Simulation summary

Q: What does r2SCAN give for Al₃Be₂Li₃Mg₂S₁₀ in #122?
A: The total magnetic moment per atom is 0.00 Bohr magnetons per atom.

Q: What does r2SCAN give for Al₇Au₃Ca in #167?
A: The V/N is 18.1 Å³/atom.

Q: What does r2SCAN give for AgCd₃O₄ in #221?
A: The G is 45 GPa and the modulus of elasticity in tension is 123 GPa.

Task: estimate the r2SCAN result for Zr5TiN4 in Cm.
Answer: V/N 14.1 Å³/atom

Q: What does r2SCAN give for InIrNd in #189?
A: The incompressibility is 111 GPa.

Q: What does r²SCAN+U give for LiCrSiO4 in Pnma?
A: The incompressibility is 142 GPa.

Task: estimate the r2SCAN result for AgAsO2F2 in Cmmm.
Answer: V/N 12.7 Å³/atom

Task: estimate the the study of a defect (r²SCAN+rVV10, against HSE06's band edges) result for interstitial hydrogen (Hᵢ) in Ag₃Te₄V in #215.
Answer: defect formation energy E_f (EF at midgap, most favorable chemical potentials) 1.40 eV

Task: estimate the r²SCAN, from the Fermi surface result for Ir₃LaNi₂ in #8.
Answer: direction-averaged plasma frequency 2.97 eV

Task: estimate the r2SCAN result for Cr3Mo2O12 in Pbcn.
Answer: incompressibility 40 GPa

Task: estimate the r2SCAN result for N₆Pb₄Zr₉ in #166.
Answer: V/N 16.9 Å³/atom

Q: What does r2SCAN give for CmC₂ in #63?
A: The average surface energy γ_avg of the Wulff particle is 1.18 J m⁻², the flatness of the equilibrium crystal habit is 1.25, the Wulff shape elongation is 1.18, the degree of sphericity of the equilibrium crystal habit is 0.89 and the ΔEf (5 nm particle) is -0.045 eV per atom.